Crystal  Space group  Case  Theory  Energy of formation [eV]
KNa2Ag3P2  R-3m  neutral H interstitial, 32-atom cell, from the pure elements  DFT (LDA)  0.5